Calculated properties

GFN1-xTB (tight binding) run on Al4SbAs3 in #215, biaxial ε_∥ = +0.75%, (001) plane finished: strain energy = 0.552 meV per atom, ⟨σ_∥⟩ (tension positive) = 0.510 GPa
rigid-ion Morse (force field) run on CoCaO2 in #123, uniaxially strained by -0.8% along [100] finished: strain energy = 0.468 meV per atom, tension-positive uniaxial stress = -1.553 GPa
PBEsol run on Na2SiO3 in #36, biaxial ε_∥ = -2.4%, (010) plane finished: strain energy = 5.915 meV per atom, ⟨σ_∥⟩ (tension positive) = -2.930 GPa
MACE-MPA-0 (machine-learned potential) run on pyrochlore In2Ge2O7, uniaxially strained by +2.4% along [111] finished: strain energy = 2.948 meV per atom, tension-positive uniaxial stress = 3.458 GPa
r²SCAN run on GeSiO4 in P321, +2% biaxial strain in the (0001) plane finished: strain energy = 2.168 meV per atom, ⟨σ_∥⟩ (tension positive) = 1.265 GPa
SevenNet-0 (machine-learned potential) run on C15 HfV2 in Fd-3m, +1% biaxial strain in the (001) plane finished: strain energy = 0.841 meV per atom, ⟨σ_∥⟩ (tension positive) = 0.830 GPa
PBE run on LaYTa2O8 in C2, +1.5% biaxial strain in the (001) plane, other dimensions held finished: strain energy = 4.770 meV per atom, ⟨σ_∥⟩ (tension positive) = 3.631 GPa
r²SCAN run on GeBiSbTe4 in #12, +1% (010) biaxial strain, out-of-plane dimension fixed finished: strain energy = 2.031 meV per atom, ⟨σ_∥⟩ (tension positive) = 1.043 GPa
rSCAN run on ZnSe, biaxial ε_∥ = -1.5%, (110) plane finished: strain energy = 4.013 meV per atom, ⟨σ_∥⟩ (tension positive) = -1.844 GPa
SevenNet-l3i5 (machine-learned potential) run on NiO in #131, uniaxially strained by +1% along [100] finished: strain energy = 0.450 meV per atom, tension-positive uniaxial stress = 1.291 GPa
r²SCAN run on alpha-WB, uniaxially strained by -3% along [110] finished: strain energy = 18.65 meV per atom, tension-positive uniaxial stress = -19.23 GPa
PBE+D3(BJ) run on Sb2Se2Te in #160, biaxial ε_∥ = -1%, (0001) plane finished: strain energy = 1.540 meV per atom, ⟨σ_∥⟩ (tension positive) = -0.878 GPa